DFT results

1. clean (0001) facet of α-phase Al2O3, ordered monolayer of the carboxylic acid C11H5F17O2 (R-COOH → RCOO* + H*, R = 1H,1H,2H,2H-perfluorodecyl, H* on a surface anion), surface density 2.04 molecules per nm², 2 in each cell: rev-vdW-DF2 (remark: this kind of calculation missed its lab check; a surface atom has sunk, which raises the work function, and another form may be as low) film thickness from the topmost atom of the uncoated substrate to the topmost atom of the monolayer, ignoring hydrogen 9.5 Å
2. amorphous In-Ga oxide (In:Ga = 3:1), O atom (bonded to 3 In at 2.02 to 2.21 Å), defect-free, quenched sample 1: HSE06 on r2SCAN geometries (remark: such values missed their lab check; a learned potential made the glass) ¹⁷O quadrupole coupling constant (C_Q) 5.34 MHz
3. V_O in a-InGaZnO4 (cooling rate 3 K/ps), sample #8 (168 atoms), Fermi level at the CBM, relative to ½O2: DD-PBE0 (remark: a learned potential made the glass; not checked against measurements) minimum formation energy among the sites for charge 0 2.63 eV
4. the gas-phase dissociative ionization e⁻ + TaCl3Br → TaCl2Br + Cl⁺ + 2 e⁻: r2SCAN-D4//ωB97X-D3(BJ) (remark: not checked against measurements; a ground state's spin is unsure) 0 K thermochemical limit for the reaction 17.58 eV
5. gas-phase reaction Pt(CH3)3Cp → Pt(CH3)2 + cyclo[CH(CH3)CHCHCHCH]: RPBE//PBE0-D3(BJ) (remark: not checked against measurements) 298 K enthalpy of reaction 64.2 kJ mol⁻¹
6. the reaction CCHCHC(O)CHC* + O* → CCHC(O)CHCC* + OH* on Mo(110): harmonic transition-state theory on r2SCAN+rVV10//rev-vdW-DF2 (remark: the same calculation in rev-vdW-DF2 missed its lab check on barriers) base-10 logarithm of the per-site forward rate constant in s⁻¹ at 200 °C and unit coverages -7.3, base-10 logarithm of the per-site forward rate constant in s⁻¹ at 300 °C and unit coverages -3.7, base-10 logarithm of the per-site forward rate constant in s⁻¹ at 400 °C and unit coverages -1.2, common logarithm of the rate constant of the back reaction in s⁻¹ per site, at 300 °C and unit coverages 4.7
7. ScCl3* → ScCl2* + Cl* on H-precovered Al/Sc-terminated Al3Sc(111) (10.3 H/nm²), slab cell with a surface area of 1.16 nm²: r2SCAN+rVV10//rev-vdW-DF2 (remark: the same calculation in rev-vdW-DF2 missed its lab check on clean surfaces' barriers; the barrier may be far too high, as the path may not begin at the reactant's lowest pose; the layer rearranges into a higher form than its reference, and a lower one may exist) energy barrier for the surface reaction from the adsorbed initial state 0.92 eV, E_TS relative to the gas-phase reactant -1.59 eV, change in transition-state energy from the clean surface, with both energies relative to the gas 0.79 eV
8. β-SiC, Pb_C center, chemical potentials referenced to the elemental phases: HSE06 (remark: not checked against measurements) defect formation energy with E_F halfway between the VBM and CBM 9.53 eV, equilibrium charge state for a mid-gap Fermi level 0.00 e, E_f(q = +3, E_F = E_VBM) 7.41 eV, E_f(q = +2, E_F = E_VBM) 7.77 eV, E_f(q = +1, E_F = E_VBM) 8.43 eV, E_f(q = 0, E_F = E_VBM) 9.53 eV
9. amorphous multicomponent oxide with In, Ga and Zn cations in a mole ratio of 1:1:2, O atom (bonded to 2 In and 2 Zn; 3.17 Å from the defect) at an O vacancy (charge 0; the missing O was bonded to 1 In, 1 Ga and 1 Zn; nearest metals Ga at 1.4 Å, In at 1.8 Å, Zn at 2.4 Å, Zn at 3.2 Å and Zn at 3.3 Å): LAK on r2SCAN geometries (remark: such values missed their lab check; a learned potential made the glass) ¹⁷O quadrupole coupling constant (C_Q) 2.15 MHz
10. bixbyite Dy2O3, Zn_i center: HSE06 (remark: a lower state may be missing; a charge may not be stable; this method missed its lab check) q_min (lowest stable charge state) -2 e
11. aqueous conversion of [Ta(NO3)(OH)4(H2O)] (distorted octahedral, singlet, ligand bound by 1 O) to [Ta(NO3)(OH)4(H2O)] (pentagonal bipyramidal, singlet, ligand bound by 2 O), ligand, in any protonation state: nitrate: LC-ωPBE-D3(BJ)/SMD//B3LYP-D4 with no outer waters (remark: not checked against measurements) standard Gibbs energy change at 25 °C 0.6 kJ mol⁻¹
12. amorphous multicomponent oxide with In, Ga and Zn cations in a mole ratio of 4:2:3, O atom (neighbours Zn at 1.95 Å (which has 5 O), In at 2.14 Å (5 O), In at 2.26 Å (5 O), In at 2.28 Å (5 O)), sample 3, generated by quenching, no defect introduced, smeared by 1 eV, energy axis anchored to the peak position measured for ZnO: r2SCAN with a full core hole (remark: such values missed their lab check; a learned potential made the glass) E_onset (O K-edge, σ = 0.25 Mb) 531.66 eV, O K-edge XAS centroid (528–548 eV) 538.35 eV, photon energy of the 1st of 4 absorption maxima at the oxygen K edge 533.3 eV, O K-edge absorption peak energy (2nd of 4 peaks) 534.7 eV, energy of the 3rd of 4 absorption maxima at the oxygen K edge 537.3 eV, O K-edge XANES peak energy (peak 4 of 4) 541.9 eV
13. amorphous multicomponent oxide with In, Ga and Zn cations in a mole ratio of 3:2:1, In atom (neighbours O at 2.00, 2.12, 2.16 and 2.19 Å; nearest metal Ga at 2.83 Å; 1.94 Å from the defect) at an O vacancy (charge +1; the missing O was bonded to 3 In and 1 Ga; nearest metals Ga at 1.5 Å, In at 1.9 Å, In at 2.3 Å, In at 2.9 Å and Ga at 3.7 Å): r2SCAN (remark: not checked against measurements; a learned potential made the glass; this method's Ga and In couplings were 30 to 70% too small in two measured radicals; the isotropic part lacks core polarization; this form is never the stable one in HSE06) isotropic hyperfine interaction with the indium-115 nucleus 786 MHz, ¹¹⁵In A-tensor principal value (smallest by absolute value) 727 MHz, ¹¹⁵In A-tensor principal value (middle by absolute value) 731 MHz, principal ¹¹⁵In hyperfine coupling constant of greatest magnitude 900 MHz
14. an isolated pair of neutral V and Bi atoms, lowest electronic state found, relative to the separate atoms: scalar-relativistic Hartree-Fock (remark: not checked against measurements) E_int at R = 0.3 Å 10623.7 eV, E_int at R = 0.35 Å 7080.8 eV, E_int at R = 0.4 Å 4844.1 eV, E_int at R = 0.45 Å 3435.1 eV, E_int at R = 0.5 Å 2508.1 eV, E_int at R = 0.6 Å 1391.0 eV
15. the aqueous conversion of [Ti(C2H4NO2)(OH)3(H2O)] (distorted octahedral, singlet, ligand bound by 1 amine N and 1 carboxyl O) to [Ti(C2H4NO2)(OH)3] (trigonal bipyramidal, singlet, ligand bound by 1 amine N and 1 carboxyl O), balanced by liquid water; ligand, in any protonation state: glycinate: ωB97M-V/SMD//B3LYP-D4 with no outer waters (remark: not checked against measurements) standard Gibbs energy change at 25 °C 10.5 kJ mol⁻¹
16. Cu self-diffusion along the coincidence interface of Cu(111) with C-terminated 3C-SiC(-1-1-1), 13:9 supercell match, relative rotation 13.9°, with the strain (-1.4% and -1.4%) applied to SiC: r2SCAN (remark: this method missed its lab check; an idealized interface) vacancy migration barrier along [-101] (Cu vacancy) 0.57 eV, vacancy migration barrier along [1-21] (Cu vacancy) 0.57 eV
17. bare (111)-oriented iridium surface, F atom (in F3S; bonded to S; one of 3 alike) of reacted SF6 (split into F3S (on Ir) and 3 × F (on Ir)), surface concentration Γ = 0.98 nm⁻²: r2SCAN ΔSCF on r2SCAN+rVV10 geometries (remark: not checked against measurements; other products may be lower) F 1s CLS vs. S-bonded F in gas-phase SF6 (WF of the adsorbate-free surface added) -2.76 eV, F 1s XPS shift due to initial-state effects, relative to S-bound F in SF6 vapor, after adding the work function of the surface without adsorbate 0.82 eV, final-state contribution to the F 1s core-level shift relative to F bonded to S in gas-phase SF6, with the work function of the adsorbate-free surface added -3.58 eV
18. hexagonal BN, V_N-V_B pair, at the measured lattice, charge -1, spin 1/2, about C2v symmetry, nucleus: B with 3 N at 1.43 to 1.45 Å, 3.78 Å from the atom with the most spin, mean of 2 alike: r2SCAN on HSE06 geometries (remark: in a test radical the isotropic part was over 25% off the all-electron value) ¹¹B isotropic HFCC 2.11 MHz, axial part b of the boron-11 hyperfine tensor (where A∥ = a + 2b) 0.54 MHz
19. the gas-phase dissociation Al(iPr)Cl⁺ → AlCl⁺ + iPr: ωB97M-V//ωB97X-D3(BJ) (remark: not checked against measurements) D(0 K) 3.53 eV
20. α-cristobalite SiO2(101) surface with 4.9 single silanol groups per nm², Cl atom (in AlCl3HHfO2; bonded to Hf; accepting 2 H bonds from O) of the adsorbed product of the step Al-O-H* + HfCl4 → Al-O-HfCl3* + HCl (earlier: AlMe3 monomer binds at O-H and loses Me as CH4, then H2O replaces the grafted group's Me with OH, releasing CH4 (twice)), surface concentration Γ = 0.61 nm⁻²: r2SCAN on r2SCAN+rVV10 geometries (remark: the product may have lower forms) ground-state Bader charge of Cl -0.69 e, q_Bader(Cl) with the core hole (hole charge included) 0.05 e, adsorbate's uptake of Bader electrons in response to core ionisation (overstates the charge transfer) 0.13
21. fluorite-type CoSi2 in Fm-3m, No. 225, In_Si center: RPBE (remark: not checked against measurements) relaxation volume ΔV_rel 11.6 Å³, strain derivative of the formation energy under tensile biaxial strain in the (001) plane -92 meV/%, ∂E_form/∂ε for [100] uniaxial loading with free lateral relaxation, tensile strain positive -28 meV/%
22. MeOH adsorbed on amorphous HfO2 with 6.7 OH per nm², coverage 0.84 per nm², intact: r2SCAN+rVV10 (remark: not checked against measurements; one small patch, and a learned potential made the glass) adsorption energy E_ads (negative = exothermic) -1.14 eV
23. gaseous HfMeF⁺, doublet, cation of: fluoro(methyl)hafnium: ωB97X-D3(BJ) Hirshfeld charge on Hf 1.19 e, methyl ligand Hirshfeld charge q(Me) -0.01 e, Hirshfeld charge on F -0.18 e, unpaired spin population on hafnium from Hirshfeld analysis 0.96, Hirshfeld spin population on the methyl ligand 0.03, unpaired spin population on fluorine from Hirshfeld analysis 0.01
24. diamond cubic Si in Fd-3m, interstitial Be, in its lowest form at each charge: DD-r2SCAN ΔV_rel (q = +1, E_F = E_V) 4.8 Å³, relaxation volume ΔV_rel of the +1 charge state, Fermi energy at the conduction band edge 2.1 Å³, strain derivative of the defect formation energy, dE_f/dε, for biaxial tension in the (001) plane, q = +1, E_F at the VBM -38 meV/%, strain derivative of the defect formation energy for uniaxial stress along [110] (tensile strain positive), charge state +1, E_F at the VBM, minimum over defect orientations -49 meV/%, maximum strain derivative of the defect formation energy over orientations, uniaxial tension along [110], charge state +1, Fermi level at the VBM 13 meV/%